Computed values

Compound & Symmetry & Theory & Remark & Result \\
\hline
SrAg2Te2 & P-3m1 & N12 & doubtful & average electronic part of the relative permittivity 9.542; isotropically averaged refractive index n(λ → ∞) 3.089 \\
Al4 As2 Ga1 N3 & P1, No. 1 & GGA-PBEsol & doubtful & average electronic part of the relative permittivity 8.601; isotropically averaged refractive index n(λ → ∞) 2.933 \\
Cd1 Li2 Se3 Si1 Te1 & Cm, No. 8 & GGA-PBEsol & - & average electronic part of the relative permittivity 6.365; isotropically averaged refractive index n(λ → ∞) 2.523 \\
MgZnGaPN4 & Pc & r²SCAN+D3(BJ)-ATM & - & average electronic part of the relative permittivity 4.689; isotropically averaged refractive index n(λ → ∞) 2.165 \\
Tl2O6BrCl & R3m & GGA-PBEsol & - & average electronic part of the relative permittivity 3.661; isotropically averaged refractive index n(λ → ∞) 1.913; linear birefringence (e-ray index minus o-ray index) -0.184 \\
Bi1 Cs1 I6 In1 Rb1 & R3, No. 146 & GGA-PBEsol & doubtful & average electronic part of the relative permittivity 8.028; isotropically averaged refractive index n(λ → ∞) 2.833 \\
Al3Ga2N3As2 & C2 & GGA-PBEsol & doubtful & average electronic part of the relative permittivity 8.883; isotropically averaged refractive index n(λ → ∞) 2.980 \\
LaLu3Al4O12 & Im-3m & GGA-PBEsol & - & average electronic part of the relative permittivity 4.751; isotropically averaged refractive index n(λ → ∞) 2.180; linear birefringence (e-ray index minus o-ray index) 0.000 \\